According to r2SCAN, InAl6BN8 (P3m1) has an E_f of -1.20 eV per atom.
According to MACE-MPA-0 (machine-learned potential), CrPt₆P (P4/mmm) has an E_f of -0.09 eV per atom.
At the PBEsol level, Pb₃Sn₂Se₂Te₃ (C2/m) shows an E_f of -0.40 eV per atom.
At the r2SCAN-L level, Mn₃Ni₂IrSi₆ (C2/m) shows an E_f of -0.23 eV per atom.